Simulation summary

Formula, Space group, Functional, Calculated widest gap in the density of states around EF [eV], Calculated E_gap (HOMO-LUMO) [eV]
ordered Hf0.75Zr0.25O2, "Amm2, #38", HSE06 hybrid DFT, 6.116, 6.116